Calculated properties

When N_O point defect close to the interface of amorphous SiO2 on amorphous InGaZnO4 (distance to interface 1 = 1.3 Å, in a-InGaZnO4, nearest neighbors 1 × Ga, 2 × In) is calculated with HSE06 (remark: one site in one model; the glass itself may hold the carrier; this method missed its lab check), the thermodynamic transition level ε(0/-1) relative to the valence band maximum of amorphous InGaZnO4 is 2.16 eV, the energy from the 0/-1 transition level up to the amorphous InGaZnO4 CBM is 0.47 eV, the thermodynamic transition level ε(0/-1) relative to the valence band maximum of amorphous SiO2 is 2.53 eV and the energy from the 0/-1 transition level up to the amorphous SiO2 CBM is 4.94 eV.